{"formula": "Al3Pd5", "sg": "Pbam, #55", "case": "Li_Al (8-fold site), 1 in 12", "xc": "HSE06", "DOS near EF (about ±0.4 eV) [states/eV per atom]": 0.231}